compound, space group, method, calculated smallest direct gap [eV]
triclinic C34H44, P-1, HSE06+D3, 2.188